Task: estimate the DFT-LDA result for perovskite-type SrSnO3 ((110)-oriented film under -2% biaxial strain, Pnma phase, pseudocubic axes with a ≤ b, single domain, constant strain, T = 0 K) (remark: not checked against measurements).
Answer: permittivity between fields of ±1 MV/cm (normal to the film) 15.4, polarization induced by 1 MV/cm (normal to the film) 1.27 μC/cm² and energy density stored at 1 MV/cm (normal to the film) 0.63 J/cm³

Q: What does DFT-LDA give for Sr2TiO4 in the Ruddlesden-Popper structure with 4 substitutional Ba on the Sr sublattice per 4-formula-unit cell (lowest arrangement found, stress-free, space group P4/nmm, the ideal Ruddlesden-Popper cell's axes a ≤ b, single domain at 0 K and fixed strain) (remark: the same calculation in r2SCAN+rVV10 missed its lab check)?
A: The permittivity between fields of ±1 MV/cm (along b) is 92.3, the polarization induced by 1 MV/cm (along b) is 8.09 μC/cm² and the energy density stored at 1 MV/cm (along b) is 3.71 J/cm³.